DFT results

crystal; symmetry; system; theory; density of states within about 0.4 eV of the Fermi level [states/eV per atom]
HfZrSbAs; P-6m2; neutral Hf vacancy, 32-atom cell; HSE12; 0.331